We ran MACE-MPA-0 (machine-learned potential) on tetragonal LaIrAl$_3$ [I4mm, No. 107] and found that its elastic constant C44 is 39.45 GPa, its Poisson's ratio (Hill average) is 0.318, its longitudinal speed of sound in a polycrystal is 4.396 km/s, its transverse speed of sound in a polycrystal is 2.272 km/s and its elastic Debye temperature is 277.0 K.

When tetragonal HfZrPt$_2$ [P4mm, No. 99] is calculated with PET-OMat-S (machine-learned potential), the elastic constant C44 is 28.51 GPa, the Poisson's ratio (Hill average) is 0.365, the longitudinal speed of sound in a polycrystal is 3.680 km/s, the transverse speed of sound in a polycrystal is 1.699 km/s and the elastic Debye temperature is 212.6 K.